Calculated properties

Calculations on interstitial Be in amorphous Ta4N (largest-void insertion with ionic relaxation, mean of the per-site values) with r²SCAN (remark: a learned potential made the glass) yield an atomic magnetic moment of Be at the saddle of the minimum-barrier hop of 0 μB and a nearest-neighbour distance of Be at the saddle point of the lowest-barrier hop of 2.10 Å.
With r²SCAN, we obtain for interstitial Be in amorphous W2C (largest-void insertion with ionic relaxation, mean of the per-site values) (remark: a learned potential made the glass) an atomic magnetic moment of Be at the saddle of the minimum-barrier hop of 0 μB and a nearest-neighbour distance of Be at the saddle point of the lowest-barrier hop of 1.88 Å.